First-principles data

r2SCAN+rVV10 predicts that monoclinic K₂PbZn₂Se₄ (space group C2/m, No. 12) has a centre of gravity of the occupied Zn 3d states with respect to the top of the valence band of -7.08 eV, a 4p-projected electron count per Se site in the occupied bands of 5.1 and a centre of gravity of the occupied Se 4p states with respect to the top of the valence band of -2.43 eV.
r2SCAN+rVV10 predicts that monoclinic In₂NpBr₈ (space group C2/m, No. 12) has an electron m* (∥ a) of 8.1 m_0 and a b-axis electron effective mass of 17 m_0.
DFT (r2SCAN) predicts that rhombohedral YScAu₄Zn₂ (space group R-3m, No. 166) has a 450 nm reflectance of 51 %, a 550 nm reflectance of 57 %, a 633 nm reflectance of 67 % and a 650 nm reflectance of 69 %.
r2SCAN+rVV10 gives vacancy-ordered double perovskite rubidium hexachloropalladate(IV) an energy above the convex hull of 0.0 meV atom⁻¹, a cohesion energy of 3.05 eV/atom and a density of 3.47 g/cm^3.
DFT (r2SCAN) gives CsHSeO4 (space group P21/c) a rate of change of the band gap with pressure of 71.7 meV/GPa, a calculated hydrostatic deformation potential of the gap (dE_g/dlnV) of -1.11 eV, a calculated slope of the minimum direct gap vs. ln(V/V_0) of -1.14 eV and a bulk modulus −V(∂P/∂V) of 15.5 GPa.
DFT (r2SCAN) gives tetragonal Ni₇AlSb₂As₂ (space group I4/mmm, No. 139) an imaginary part of the dielectric constant due to interband transitions at 0.5 eV of 67, an imaginary part of the dielectric constant due to interband transitions at 0.75 eV of 51, an imaginary part of the dielectric constant due to interband transitions at 1 eV of 50, an imaginary part of the dielectric constant due to interband transitions at 1.25 eV of 49, an imaginary part of the dielectric constant due to interband transitions at 1.5 eV of 35 and an imaginary part of the dielectric constant due to interband transitions at 2 eV of 19.
DFT (r2SCAN) predicts that Ca2AlRuO6 (space group C2/m) has a magnetic moment per atom of 0.0 μB per atom.
DFT (r2SCAN) predicts that rhombohedral Ba₂Pd₂Ag₁₅ (space group R-3m, No. 166) has an average interband ε₂ between 800 and 2500 nm of 39.
r2SCAN+rVV10 shifted to the HSE06 gap gives orthorhombic BeB₂H₆ (space group Ibam, No. 72) a refractive index n_a at 589 nm of 1.64, a refractive index along the b axis at 589 nm of 1.69 and an index of refraction along c at a wavelength of 589 nm of 1.79.
DFT (r2SCAN) gives orthorhombic BiCuNiSe₃ (space group P2₁2₁2₁, No. 19) a formation enthalpy of -0.3 eV/atom.
r2SCAN+U predicts that monoclinic cobalt(II) niobate (space group C2/m, No. 12) has a nearest-neighbour Nb–O distance of 1.80 Å and a nearest-neighbour Co–O distance of 1.99 Å.
DFT (r2SCAN) predicts that MgTi2Sn (space group P4/mmm) has a N(E_F) of 0.61 per eV per atom.